Simulation summary

Q: What does HISS give for fluorine interstitial (F_i) in amorphous In-Zn oxide with In:Zn = 1:5 (site occupied as fluoride at defect charge -1, F lying 2.10 Å from one Zn and 2.21 and 2.28 Å from two In cations, electron chemical potential at the CBM, ½F2 reference state) (remark: a learned potential made the glass; not checked against measurements; one site in one model)?
A: The formation energy of the defect in the -1 charge state is -4.07 eV.

Task: estimate the DD-PBE0 result for N on O's site in amorphous In-Ga-Zn oxide (In:Ga:Zn = 1:4:1) (at an O site originally bonded to Zn at 1.96 Å, Zn at 1.98 Å, Ga at 2.02 Å, In at 2.17 Å, Fermi level at the conduction band minimum, against ½N2 and ½O2) (remark: a learned potential made the glass; not checked against measurements, and a related check on crystals missed; a single hole may be bound too weakly; one site in one model).
Answer: formation energy of the defect in the 0 charge state 4.95 eV

Q: What does rev-vdW-DF2 give for CH3C(CH2)(O)C(CH2)CH2(ads) on Ru(10-11) (remark: this method missed its lab check)?
A: The formation energy (gas-phase references: CH4, H2O, H2) is 3.69 eV.

Q: What does HSE06 hybrid DFT give for a substitutional chlorine impurity (Cl_O) in an amorphous oxide of In and Ga in the atomic ratio 1:2 (mean over sites, EF = E_CBM, vs. ½Cl2 and ½O2) (remark: a learned potential made the glass; not checked against measurements)?
A: The formation energy of the defect in the +1 charge state is 2.17 eV.